Simulation summary

Compound, Symmetry, System, Functional, Remark, Result, experimental value
Y3TiN, Pm-3m, -, DFT (PBEsol), doubtful, DOS within ~0.2 eV of E_F 1.257 states/eV per atom; maximum atom-resolved spin moment 1.068 μ_B, -
PdNi7, P-6m2, -, r2SCAN meta-GGA, -, DOS within ~0.2 eV of E_F 1.442 states/eV per atom; spin polarization near the Fermi level -79.65 %; maximum atom-resolved spin moment 0.801 μ_B, -
trigonal SrCoGaO₆, "P312, trigonal", -, OFR2, -, DOS within ~0.2 eV of E_F 0.697 states/eV per atom; spin polarization near the Fermi level -100 %; maximum atom-resolved spin moment 1.244 μ_B, -
PdCoO₂ delafossite, -, applied [1-100]–[0001] shear of +2.4%, N12, -, DOS within ~0.2 eV of E_F 0.195 states/eV per atom; ⟨v_F⟩ 4.373 10⁵ m/s; energy difference ΔE with respect to the unstrained lattice 1.021 meV per atom; σ_shear 1.428 GPa, -
D022 VPt₃, "I4/mmm, tetragonal", -, r2SCAN meta-GGA, -, DOS within ~0.2 eV of E_F 0.757 states/eV per atom; ⟨v_F⟩ 4.003 10⁵ m/s; spin polarization near the Fermi level 42.67 %; maximum atom-resolved spin moment 1.326 μ_B; orbital magnetic moment of the most magnetic element 0.050 μ_B, "VPt3 (phase not stated): ordered moment = 1 μB (for V, 1.7 K, atomically ordered)"
Hf3ZrN4, Pm-3m, -, LAK, -, DOS within ~0.2 eV of E_F 0.309 states/eV per atom, -
rhombohedral Hf₅C₄O, "R-3m, rhombohedral", in the unit cell of Ti₅C₄O, HSE06 hybrid DFT, -, DOS within ~0.2 eV of E_F 0.192 states/eV per atom, -
cubic NbCoNiAl, "F-43m, cubic", -1.5% equibiaxial strain in (001), revTPSS, -, DOS within ~0.2 eV of E_F 0.779 states/eV per atom; ⟨v_F⟩ 2.487 10⁵ m/s; spin polarization near the Fermi level -48.74 %; maximum atom-resolved spin moment 0.870 μ_B; energy difference ΔE with respect to the unstrained lattice 1.090 meV per atom; average in-plane stress (tensile positive) -0.764 GPa, -